wurtzite ZnO with 8.33% Li and 8.33% Al on the cation sublattice (fully relaxed, single Zn40Li4Al4O48 SQS, single domain) was studied in r²SCAN+rVV10 (remark: not checked against measurements), where its piezoelectric tensor element e33 equals 1.28 C m⁻², its piezoelectric tensor element e31 equals -0.68 C m⁻², its piezoelectric tensor element e15 equals -0.50 C m⁻² and its piezoelectric modulus e31,f of a laterally clamped film equals -1.35 C m⁻².

Within optB88-vdW//rev-vdW-DF2, H2O* dissociation to OH* + H* on O/Mo(110) with 8.0 O atoms/nm² (slab cell with a surface area of 1.12 nm²) (remark: the same calculation in rev-vdW-DF2 missed its lab check on clean surfaces' barriers; the barrier may be too high, as the path starts above the reactants' lowest state) is found to have an activation energy (Ea) relative to the adsorbed reactant state of 0.84 eV, an ETS − E(separately adsorbed products) of 1.66 eV and a ΔEa,app (covered − clean), with gas-phase reference states of 0.31 eV.

The yttrium–vacancy pair moving on the gallium sublattice in zinc-blende GaAs (F-43m, no. 216) (path: the lowest for long-range travel, charge -3) was studied in DFT-r2SCAN, where its migration energy barrier equals 2.33 eV.

the gas-phase DEA channel GeCl2(CO) + e⁻ → GeCl2⁻ + CO was studied in r²SCAN-D4//ωB97X-D3(BJ) (remark: not checked against measurements), where its Eth (thermochemical, 0 K) equals -1.39 eV.

Within transition-state theory on HSE06-D3(BJ)//r²SCAN+rVV10, the reaction MoCl5 → MoCl4* + Cl* at a full inhibitor layer of acetylacetone (enol) (bound by Hacac + OH* → C5H7O2* + H2O; 2.8 per nm²), less one molecule per cell, on native cobalt oxide, modelled as wurtzite CoO(0001) with 5.7 bridging OH/nm² (surface cell area 1.40 nm², p = 10 Pa) (remark: not checked against measurements; a product has no bond to the surface, and might desorb; a surface atom is drawn up, over an unknown barrier; its electronic state is in doubt; the product can fall back, so it assumes a further step that takes 1 s; with estimated vibrations) is found to have a log10 of net reaction events per site per second at 250 °C, disregarding competing reactions of -10.4, a log10 of net reaction events per site per second at 400 °C, disregarding competing reactions of -8.0 and a log10 of net reaction events per site per second at 550 °C, disregarding competing reactions of -6.4.

Within PBE0-D3(BJ)/SMD//B3LYP-D4, the aqueous cleavage of the Si-H bond of Si(OSiH3)3-H (a cluster model of silicon's native oxide) by F⁻ (3 additional explicit H₂O, etchant at 1 mol L⁻¹, associative reaction path) (remark: this method missed its lab check) is found to have a reactant-complex free energy at 25 °C, referenced to the free reactants of 47.7 kJ mol⁻¹, a Gibbs free energy change for forming the intermediate adduct from the separated reactants at 25 °C of 36.0 kJ mol⁻¹, a Gibbs energy of the second transition state relative to the separated reactants (Si-O forms, Si-H breaks and 2 H transfers, 25 °C) of 75.5 kJ/mol and a relative free energy of the product complex (PC) at 25 °C, with the sum of the isolated reactants set to zero of -41.4 kJ mol⁻¹.

Within LAK on r²SCAN geometries, an O atom (bonded to 1 In, 1 Ga and 2 Zn; 3.36 Å from the defect) at interstitial H (charge -1; as a hydroxyl; nearest metals In at 2.6 Å, In at 2.6 Å, In at 2.8 Å, Zn at 3.1 Å and In at 3.2 Å) in a-InGaZnO (In:Ga:Zn = 2:2:1) (remark: such values missed their lab check; a learned potential made the glass; metals trap two of the electrons, and in HSE06 such forms are almost never as stable as charge +1; includes a lasting rearrangement of the glass) is found to have a NQCC C_Q for ¹⁷O of 2.94 MHz.

Within r²SCAN+rVV10, monoclinic ZrO2 (P21/c) alloyed with Y and Ta at 6.25% and 6.25% of the metal sites, respectively (εxx = εyy = 0% referred to the polar phase's (001) plane, this phase's own lowest-energy orientation, one SQS realization, Zr28Y2Ta2O64) is found to have a density of 6.128 g/cc and an effective polar-mode frequency of 344 cm^-1.

The reaction Si2H6(g) → SiH3* + SiH3* (dissociative adsorption; SiH3 goes to the Ge atom and SiH3 to the Sn atom) at the two atoms of one dimer (bare Ge and bare Sn) on Ge(001)-(2×1) with all other surface sites capped by H (in-plane supercell area 2.56 nm²) was studied in transition-state theory on HSE06-D3(BJ)//r²SCAN+rVV10 with a ωB97M-V cluster correction (remark: r2SCAN+rVV10 missed its lab check on barriers), where its common logarithm of the barrier-crossing frequency per free site, in s⁻¹, from the gas at 1 Torr and 300 °C equals 2.5, its common logarithm of the barrier-crossing frequency per free site, in s⁻¹, from the gas at 1 Torr and 400 °C equals 2.3, its common logarithm of the barrier-crossing frequency per free site, in s⁻¹, from the gas at 1 Torr and 500 °C equals 2.3, its log10 k_ads→TS (k in s⁻¹) at 300 °C equals 8.5, its log10 k_ads→TS (k in s⁻¹) at 400 °C equals 9.0 and its log10 k_ads→TS (k in s⁻¹) at 500 °C equals 9.3.

Within r²SCAN with semicore states, an In atom (bonded to 5 O at 2.08 to 2.26 Å) in amorphous In-Ga-Zn oxide (In:Ga:Zn = 5:1:6) (defect-free, quenched sample 4) (remark: such values missed their lab check, which had only other elements; a learned potential made the glass; the sign means little, as η is near 1) is found to have a ¹¹⁵In nuclear quadrupole coupling constant (C_Q) of 148 MHz.

Within scalar-relativistic PBE0, an isolated system of one neutral hydrogen atom and one neutral aluminum atom (lowest state found, classical two-body scattering using the repulsive portion of V(R), COM collision energy) (remark: not checked against measurements) is found to have a momentum-transfer cross section at 100 eV of 0.642 Å², a momentum-transfer cross section at 300 eV of 0.226 Å² and a momentum-transfer cross section at 1000 eV of 0.0631 Å².

Within rev-vdW-DF2, 3L H-MoTe2 (AbA BaB AbA) (stacking written from the bottom layer up, anion sites capitalized) (remark: not checked against measurements) is found to have a lattice const. (fixed to the 1L value) of 3.523 angstrom, an interlayer E_bind (per interface) of 24.01 meV/Å², a potential step (top vacuum minus bottom vacuum) of 0.0 mV and an out-of-plane polarization P_2D (positive upward) of 0.000 pC/m.

Within r²SCAN+rVV10, the etch step (*Si)2(*SiI)SiI → the surface without it + SiI2(g) (SiI2 leaving, with its neighbour's I; once the site has reacted with 1 I2) on bare Si(100) slab with p(2×2) buckled dimer rows (1.18 nm² slab cell) (remark: for the first to leave a perfect terrace) is found to have a zero-point contribution to ΔE_rxn to the separated products of -0.12 eV.

Within scalar-relativistic MP2, an isolated system of one neutral fluorine atom and one neutral calcium atom (lowest electronic state found, relative to the separated-atom limit) (remark: not checked against measurements) is found to have an interaction energy ΔE_int at 0.4 Å of 843.5 eV, an interaction energy ΔE_int at 0.45 Å of 633.2 eV, an interaction energy ΔE_int at 0.5 Å of 472.6 eV, an interaction energy ΔE_int at 0.6 Å of 258.8 eV, an interaction energy ΔE_int at 0.7 Å of 144.1 eV and an interaction energy ΔE_int at 0.8 Å of 83.38 eV.

Within RPBE//rev-vdW-DF2, Rh(CH2CHCH2)3* → Rh(CH2CHCH2)2(CH2CHCH)* + H* on Rh(111) precovered with 5.1 H/nm² (slab cell with a surface area of 1.57 nm²) is found to have a ΔEa,app (covered − clean), with gas-phase reference states of 0.05 eV.

Within r²SCAN+rVV10, the reaction Ru(EtCp)2 → C14H17Ru* + H* (by C-H scission; Ru(EtCp)2 = bis(ethylcyclopentadienyl)ruthenium) at a full inhibitor layer of aniline (bound by aniline → C6H6N* + ½ H2; 2.0 per nm²) on bare Co(0001) (1.47 nm² cell) (remark: the inhibitors move aside, over an unknown barrier) is found to have a net Bader charge of the reacting Co atom at the TS of 0.09 e, a net Bader charge of the reacting C atom at the TS of -0.27 e and a net Bader charge of the reacting H atom at the TS of -0.10 e.

Within a collision-limit estimate on r²SCAN-D4//PBE0-D3(BJ), the gas-phase reaction LaCl2 → LaCl + Cl (remark: not checked against measurements; a ground state's spin is unsure) is found to have an upper-bound log10 k(p→∞) at 200 °C, with k in s⁻¹ of -41.0, an upper-bound log10 k(p→∞) at 300 °C, with k in s⁻¹ of -31.2 and an upper-bound log10 k(p→∞) at 400 °C, with k in s⁻¹ of -24.2.

Within transition-state theory on ωB97M-V//r²SCAN+rVV10, tetrakis(dimethylamido)hafnium adsorbed on a full inhibitor layer of pyrrole (bound by pyrrole + OH* → C4H4N* + H2O; 3.3 per nm²) on a-HfO2 with a surface OH coverage of 6.7 per nm² (surface cell area 1.19 nm², p = 10 Pa) (remark: not checked against measurements; one patch of a glass that a learned potential made; with estimated vibrations) is found to have a log10 of the equilibrium site occupancy (fraction of sites) by the intact molecule at 250 °C, neglecting reactions of -5.2.

Within a collision-limit estimate on r²SCAN-D4//PBE0-D3(BJ), the gas-phase reaction [Sb(OH)3]2 → 2 Sb(OH)3 (remark: not checked against measurements) is found to have an upper-bound log10 k(p→∞) at 200 °C, with k in s⁻¹ of 12.9.

N_O in a-In2O3 (replacing O that was bonded to In at 2.06, 2.13, 2.21 and 2.44 Å, Fermi energy at the conduction band edge, with respect to ½N2 and ½O2) was studied in HSE06 (relaxed in HSE06) (remark: a learned potential made the glass; not checked against measurements, and a related check on crystals missed; one site in one model), where its defect formation energy E^f[X^q] for q = +1 equals 4.93 eV, its defect formation energy E^f[X^q] for q = 0 equals 4.90 eV and its defect formation energy E^f[X^q] for q = -1 equals 4.23 eV.

the gas-phase reaction Co(EtCp)2 → Co(EtCp)(CH3) + cyclo[C(CH2)CHCHCHCH] was studied in transition-state theory on ωB97M(2)//PBE0-D3(BJ) with Lindemann falloff (remark: the same calculation in ωB97M-V missed its lab check on main-group rates; the saddle lies below the separated products; far from the other functionals; a ground state's spin is unsure; a bond opens before this saddle, over an unknown barrier; the products need a change of spin), where its log10 of the upper limit to the rate constant in s⁻¹ at 300 °C in 100 Pa of N2 equals -14.7.

Within DFT-PBEsol, interstitial C in a stack of amorphous SiO2 between Ru(0001) electrodes with 1.1 more O per nm² (interface #1, 1.0 Å from the electrode's outermost atomic layer, 10.5×10¹³/cm²) (remark: one site in one model; only its sign was checked against measurements) is found to have an electron barrier shift (positive for an increase in effective work function) of 0.07 eV.

substitutional Zn on the Ta site in amorphous TaC (average over sites) was studied in PBEsol on r²SCAN geometries (remark: not checked against measurements; a learned potential made the glass; some hops differ from the host atom's; only 1 site gave a value; sites were chosen for an easy hop of the host's atom), where its defect-pair binding energy with a neighbouring V_Ta (positive: attractive, negative: repulsive) equals 0.49 eV.

The reaction In* + F* + SiH4(g) → InH* + SiH3F(g) at a top In atom (originally bonded to 6 F) on InF3(01-12) (1.17 nm² cell) was studied in r²SCAN+rVV10 (remark: not checked against measurements; a state may be metastable), where its reaction energy for uptake of the ligand equals 0.18 eV.